Computed values

non-crystalline In–Ga–Zn oxide with [In]:[Ga]:[Zn] = 1:3:2, Zn atom (neighbours O at 1.92, 1.95, 1.98 and 2.01 Å; nearest metal Ga at 3.01 Å; 3.26 Å from the defect) at an O vacancy (charge +2; the missing O was bonded to 1 In, 1 Ga and 1 Zn; nearest metals Zn at 2.4 Å, In at 2.5 Å, Ga at 2.8 Å, Zn at 3.1 Å and Zn at 3.3 Å) by HSE06 ΔSCF on r²SCAN geometries (remark: not checked against measurements; a learned potential made the glass; without the cell's charged background, about 0.2 eV higher per unit of positive charge) -> core-level Zn 2p binding-energy shift (relative to its element's mean in the defect-free film) -0.57 eV
non-crystalline In–Ga–Zn oxide with [In]:[Ga]:[Zn] = 5:1:3, Zn atom (neighbours O at 1.94, 1.94, 1.96 and 2.04 Å; nearest metal Zn at 2.97 Å), pristine structure from quench run 2 by HSE06 ΔSCF on r²SCAN geometries (remark: not checked against measurements; a learned potential made the glass) -> core-level Zn 2p binding-energy shift (relative to its element's mean in the defect-free film) -0.18 eV
melt-quenched amorphous InGaZnO4 (quench rate 270 K/ps), Zn atom (neighbours O at 1.93, 1.94, 1.98 and 2.02 Å; nearest metal In at 2.93 Å; 3.76 Å from the defect) at an O vacancy (charge +2; the missing O was bonded to 2 In and 2 Zn; nearest metals Zn at 1.6 Å, Zn at 1.9 Å, In at 2.5 Å, In at 2.6 Å and Ga at 3.0 Å) by LAK ΔSCF on r²SCAN geometries (remark: not checked against measurements; a learned potential made the glass; includes a lasting rearrangement of the glass; without the cell's charged background, about 0.2 eV higher per unit of positive charge) -> core-level Zn 2p binding-energy shift (relative to its element's mean in the defect-free film) -0.37 eV
amorphous HfO2 on amorphous InGaZnO4, Zn atom (bonded to 4 O at 1.92 to 1.98 Å; 6.3 Å into the amorphous InGaZnO4 from the interface) in a stack by HSE06 ΔSCF (remark: atoms' shifts narrowly missed their lab check; one small model of the interface) -> core-level Zn 2p binding-energy shift (relative to the mean line inside the amorphous InGaZnO4) -0.24 eV
non-crystalline In–Ga–Zn oxide with [In]:[Ga]:[Zn] = 2:1:1, random atom, without defects by HSE06 ΔSCF on r²SCAN geometries (remark: not checked against measurements; a learned potential made the glass) -> core-level Zn 2p binding-energy shift (relative to its element's mean in the defect-free film, mean over 14 sites) -0.11 eV, core-level Zn 2p binding-energy shift (relative to its element's mean in the defect-free film, lowest of 14 sites) -0.49 eV, core-level Zn 2p binding-energy shift (relative to its element's mean in the defect-free film, highest of 14 sites) 0.47 eV, scatter (1σ) of the core-level Zn 2p binding-energy shift (over 14 sites) 0.28 eV
non-crystalline In–Ga–Zn oxide with [In]:[Ga]:[Zn] = 4:2:3, Zn atom (neighbours O at 1.93, 1.98, 1.99 and 2.02 Å; nearest metal Zn at 3.08 Å), pristine structure from quench run 3 by r²SCAN ΔSCF (remark: not checked against measurements; a learned potential made the glass) -> core-level Zn 2p binding-energy shift (relative to its element's mean in the defect-free film) -0.36 eV
non-crystalline In–Ga–Zn oxide with [In]:[Ga]:[Zn] = 1:3:6, Zn atom (with a share of the trapped electrons; neighbours O at 1.99, 2.00 and 2.00 Å; nearest metal In at 2.59 Å; 4.65 Å from the defect) at interstitial H (charge -1; as a hydroxyl; nearest metals Zn at 2.4 Å, Zn at 2.7 Å, In at 2.7 Å, In at 2.7 Å and In at 2.8 Å) by HSE06 ΔSCF on r²SCAN geometries (remark: not checked against measurements; a learned potential made the glass; metals trap two of the electrons, and in HSE06 such forms are almost never as stable as charge +1; includes a lasting rearrangement of the glass; without the cell's charged background, about 0.2 eV higher per unit of positive charge) -> core-level Zn 2p binding-energy shift (relative to its element's mean in the defect-free film) 0.05 eV
amorphous In-Zn mixed oxide with a molar In-to-Zn ratio of 1:3, Zn atom (neighbours O at 1.91, 1.94 and 2.05 Å; nearest metal Zn at 2.74 Å; 3.91 Å from the defect) at interstitial H (charge +1; as a hydroxyl; nearest metals Zn at 2.3 Å, Zn at 2.4 Å, Zn at 2.5 Å, Zn at 2.6 Å and Zn at 2.7 Å) by r²SCAN ΔSCF (remark: not checked against measurements; a learned potential made the glass; without the cell's charged background, about 0.2 eV higher per unit of positive charge) -> core-level Zn 2p binding-energy shift (relative to its element's mean in the defect-free film) 0.96 eV
amorphous In-Ga-Zn oxide (In:Ga:Zn = 4:1:1), Zn atom (neighbours O at 1.89, 2.06, 2.10, 2.16 and 2.18 Å; nearest metal In at 2.96 Å), defect-free, quenched sample 3 by LAK ΔSCF on r²SCAN geometries (remark: not checked against measurements; a learned potential made the glass) -> core-level Zn 2p binding-energy shift (relative to its element's mean in the defect-free film) -0.20 eV
non-crystalline In–Ga–Zn oxide with [In]:[Ga]:[Zn] = 2:1:3, metal atom (of those within 4 Å) whose 1s level changes most at an O vacancy (charge +2) by LAK ΔSCF on r²SCAN geometries (remark: not checked against measurements; a learned potential made the glass; without the cell's charged background, about 0.2 eV higher per unit of positive charge; some sites include a lasting rearrangement of the glass) -> core-level Zn 2p binding-energy shift (relative to its element's mean in the defect-free film, mean over 4 sites where that is Zn) 0.74 eV, core-level Zn 2p binding-energy shift (relative to its element's mean in the defect-free film, lowest of 4 sites where that is Zn) 0.12 eV, core-level Zn 2p binding-energy shift (relative to its element's mean in the defect-free film, highest of 4 sites where that is Zn) 1.16 eV
amorphous Ga-Zn mixed oxide with a molar Ga-to-Zn ratio of 1:1, Zn atom (with a share of the trapped electrons; neighbours O at 1.99 and 2.01 Å; nearest metal Ga at 2.41 Å; 2.21 Å from the defect) at an O vacancy holding one H (charge -1; as H on metal; the missing O was bonded to 2 Ga and 2 Zn; nearest metals Zn at 1.9 Å, Ga at 2.1 Å, Ga at 2.1 Å, Zn at 2.2 Å and Zn at 3.2 Å) by r²SCAN ΔSCF (remark: not checked against measurements; a learned potential made the glass; metals trap two of the electrons, and in HSE06 such forms are almost never as stable as charge +1; without the cell's charged background, about 0.2 eV higher per unit of positive charge) -> core-level Zn 2p binding-energy shift (relative to its element's mean in the defect-free film) 0.26 eV
non-crystalline In–Ga–Zn oxide with [In]:[Ga]:[Zn] = 1:1:2, Zn atom (with a share of the trapped electrons; neighbours O at 1.97, 2.01 and 2.11 Å; nearest metal Ga at 2.57 Å; 3.63 Å from the defect) at interstitial H (charge -1; as a hydroxyl; nearest metals Zn at 2.4 Å, Zn at 2.5 Å, In at 2.7 Å, Zn at 2.8 Å and Zn at 3.3 Å) by r²SCAN ΔSCF (remark: not checked against measurements; a learned potential made the glass; metals trap two of the electrons, and in HSE06 such forms are almost never as stable as charge +1; includes a lasting rearrangement of the glass; without the cell's charged background, about 0.2 eV higher per unit of positive charge) -> core-level Zn 2p binding-energy shift (relative to its element's mean in the defect-free film) 0.09 eV
diamond cubic Si, Zn-vacancy complex (VSi–ZnSi), charge 0, atom: Zn with 6 Si at 2.75 Å, part of the defect by HSE06 ΔSCF on r²SCAN geometries (remark: such values missed their lab check, which had only other elements; one k-point can split like atoms by about 0.3 eV) -> core-level Zn 2p binding-energy shift (relative to Zn on Si's site at charge -2) 1.60 eV
amorphous In-Zn mixed oxide with a molar In-to-Zn ratio of 1:5, Zn atom (neighbours O at 1.92, 1.98 and 2.00 Å; H at 1.71 Å; nearest metal Zn at 2.85 Å; 1.71 Å from the defect) at an O vacancy holding one H (charge +1; as H on metal; the missing O was bonded to 4 Zn; nearest metals Zn at 1.8 Å, Zn at 1.8 Å, Zn at 2.4 Å, Zn at 2.9 Å and Zn at 3.1 Å) by HSE06 ΔSCF on r²SCAN geometries (remark: not checked against measurements; a learned potential made the glass; without the cell's charged background, about 0.2 eV higher per unit of positive charge) -> core-level Zn 2p binding-energy shift (relative to its element's mean in the defect-free film) 0.03 eV
amorphous In-Ga-Zn oxide (In:Ga:Zn = 5:1:6), Zn atom (with a share of the trapped electrons; neighbours O at 1.91, 2.00 and 2.04 Å; nearest metal In at 2.65 Å; 2.9 Å from the defect) at interstitial H (charge -1; as a hydroxyl; nearest metals Zn at 2.5 Å, In at 2.6 Å, In at 2.6 Å, Ga at 2.7 Å and Zn at 2.9 Å) by LAK ΔSCF on r²SCAN geometries (remark: not checked against measurements; a learned potential made the glass; it may ionize in a larger cell; metals trap two of the electrons, and in HSE06 such forms are almost never as stable as charge +1; without the cell's charged background, about 0.2 eV higher per unit of positive charge) -> core-level Zn 2p binding-energy shift (relative to its element's mean in the defect-free film) -0.64 eV
amorphous Ga-Zn oxide (Ga:Zn = 1:2), Zn atom (with a share of the trapped electrons; neighbours O at 1.96, 2.07 and 2.13 Å; nearest metal Zn at 2.36 Å; 4.11 Å from the defect) at interstitial H (charge -1; as a hydroxyl; nearest metals Zn at 2.4 Å, Ga at 2.4 Å, Zn at 2.4 Å, Zn at 2.7 Å and Zn at 2.7 Å) by HSE06 ΔSCF on r²SCAN geometries (remark: not checked against measurements; a learned potential made the glass; metals trap two of the electrons, and in HSE06 such forms are almost never as stable as charge +1; without the cell's charged background, about 0.2 eV higher per unit of positive charge) -> core-level Zn 2p binding-energy shift (relative to its element's mean in the defect-free film) -0.24 eV
amorphous In-Zn mixed oxide with a molar In-to-Zn ratio of 1:2, Zn atom (neighbours O at 1.90, 1.91 and 1.95 Å; H at 1.85 Å; nearest metal In at 3.04 Å; 1.85 Å from the defect) at an O vacancy holding two H (charge +2; as one H on metal and a hydroxyl; the missing O was bonded to 2 In and 2 Zn; nearest metals Zn at 1.9 Å, In at 2.0 Å, In at 2.3 Å, Zn at 3.0 Å and Zn at 3.5 Å) by r²SCAN ΔSCF (remark: not checked against measurements; a learned potential made the glass; without the cell's charged background, about 0.2 eV higher per unit of positive charge) -> core-level Zn 2p binding-energy shift (relative to its element's mean in the defect-free film) 0.40 eV
amorphous Ga-Zn oxide (Ga:Zn = 1:5), metal with a share of the trapped electrons at an O vacancy holding one H (charge -1; with two electrons trapped on metals) by r²SCAN ΔSCF (remark: not checked against measurements; a learned potential made the glass; without the cell's charged background, about 0.2 eV higher per unit of positive charge; some sites may ionize in a larger cell; most sites are probably less stable than at charge +1) -> core-level Zn 2p binding-energy shift (relative to its element's mean in the defect-free film, mean over 9 sites where that is Zn) 0.01 eV, core-level Zn 2p binding-energy shift (relative to its element's mean in the defect-free film, lowest of 9 sites where that is Zn) -0.49 eV, core-level Zn 2p binding-energy shift (relative to its element's mean in the defect-free film, highest of 9 sites where that is Zn) 0.61 eV
non-crystalline In–Ga–Zn oxide with [In]:[Ga]:[Zn] = 2:2:1, Zn atom (neighbours O at 1.87, 1.98, 2.02 and 2.03 Å; nearest metal Zn at 3.08 Å), pristine structure from quench run 1 by HSE06 ΔSCF on r²SCAN geometries (remark: not checked against measurements; a learned potential made the glass) -> core-level Zn 2p binding-energy shift (relative to its element's mean in the defect-free film) -0.03 eV
non-crystalline In–Ga–Zn oxide with [In]:[Ga]:[Zn] = 1:2:1, Zn atom (neighbours O at 1.94, 2.01, 2.05 and 2.06 Å; nearest metal Zn at 2.99 Å), pristine structure from quench run 2 by r²SCAN ΔSCF (remark: not checked against measurements; a learned potential made the glass) -> core-level Zn 2p binding-energy shift (relative to its element's mean in the defect-free film) 0.21 eV
amorphous Ga-Zn mixed oxide with a molar Ga-to-Zn ratio of 2:1, Zn atom (neighbours O at 1.92, 1.95, 2.07 and 2.09 Å; nearest metal Ga at 2.83 Å), pristine structure from quench run 1 by r²SCAN ΔSCF (remark: not checked against measurements; a learned potential made the glass) -> core-level Zn 2p binding-energy shift (relative to its element's mean in the defect-free film) 0.11 eV
amorphous HfO2 film on amorphous In3GaZn2O8, Zn atom (bonded to 3 O at 1.90 to 1.98 Å and 1 F at 1.99 Å; bonded to the added F; 1.4 Å into the amorphous In3GaZn2O8 from the interface) at an O vacancy with added F (charge +1; 0.6 Å into the amorphous In3GaZn2O8 from the interface) in a stack by r²SCAN ΔSCF on HSE06 geometries (remark: atoms' shifts narrowly missed their lab check; one small model of the interface; includes a wider rearrangement of the stack) -> core-level Zn 2p binding-energy shift (relative to the mean line inside the amorphous In3GaZn2O8 without the defect) 0.46 eV
non-crystalline In–Ga–Zn oxide with [In]:[Ga]:[Zn] = 1:1:4, metal atom (of those within 4 Å) whose 1s level changes most at an O vacancy (charge +2) by HSE06 ΔSCF on r²SCAN geometries (remark: not checked against measurements; a learned potential made the glass; without the cell's charged background, about 0.2 eV higher per unit of positive charge; some sites include a lasting rearrangement of the glass) -> core-level Zn 2p binding-energy shift (relative to its element's mean in the defect-free film, mean over the 7 sites where it's bonded to 3 O) 0.94 eV, core-level Zn 2p binding-energy shift (relative to its element's mean in the defect-free film, mean over the 4 sites where it's bonded to 4 O) 0.41 eV
amorphous Al2O3 film on amorphous InGaZn4O7, Zn atom (bonded to 1 H at 1.69 Å and 3 O at 1.92 to 1.98 Å; bonded to the added H; 1.4 Å into the amorphous InGaZn4O7 from the interface) at an O vacancy with added 2 H (charge +2; 1.4 Å into the amorphous Al2O3 from the interface) in a stack by PBEsol ΔSCF on HSE06 geometries (remark: atoms' shifts narrowly missed their lab check; one small model of the interface; includes a wider rearrangement of the stack) -> core-level Zn 2p binding-energy shift (relative to the mean line inside the amorphous InGaZn4O7 without the defect) 0.75 eV, initial-state part of the Zn 2p shift (relative to the mean line inside the amorphous InGaZn4O7 without the defect) 0.97 eV, final-state (screening) part of the Zn 2p shift (relative to the mean line inside the amorphous InGaZn4O7 without the defect) -0.22 eV
non-crystalline In–Ga–Zn oxide with [In]:[Ga]:[Zn] = 3:1:1, Zn atom (neighbours O at 1.99, 1.99 and 2.00 Å; H at 1.78 Å; nearest metal In at 3.10 Å; 1.78 Å from the defect) at an O vacancy holding one H (charge +1; as H on metal; the missing O was bonded to 1 In and 3 Zn; nearest metals In at 2.0 Å, Zn at 2.1 Å, Zn at 2.2 Å, Zn at 2.7 Å and Zn at 3.2 Å) by LAK ΔSCF on r²SCAN geometries (remark: not checked against measurements; a learned potential made the glass; without the cell's charged background, about 0.2 eV higher per unit of positive charge) -> core-level Zn 2p binding-energy shift (relative to its element's mean in the defect-free film) 0.58 eV
non-crystalline In–Ga–Zn oxide with [In]:[Ga]:[Zn] = 3:1:2, Zn atom (neighbours O at 1.91, 2.01 and 2.05 Å; H at 1.67 Å; nearest metal Zn at 2.66 Å; 1.67 Å from the defect) at an O vacancy holding one H (charge -1; as H on metal; the missing O was bonded to 2 In and 2 Zn; nearest metals In at 1.3 Å, In at 1.7 Å, In at 2.8 Å, Zn at 3.8 Å and Ga at 3.8 Å) by r²SCAN ΔSCF (remark: not checked against measurements; a learned potential made the glass; metals trap two of the electrons, and in HSE06 such forms are almost never as stable as charge +1; without the cell's charged background, about 0.2 eV higher per unit of positive charge) -> core-level Zn 2p binding-energy shift (relative to its element's mean in the defect-free film) 0.14 eV